DFT results

compound; case; functional; remark; Ir–C interatomic distance (3 closest C neighbours) [Å]; d(Ir–C) for the 4th nearest C atom [Å]
4H-silicon carbide; substitutional Ir impurity at the Si site, 4H polytype, +1 charge state at the silicon h site; PBEsol; from a small supercell, whose images affect the defect strongly; 1.97; 2.00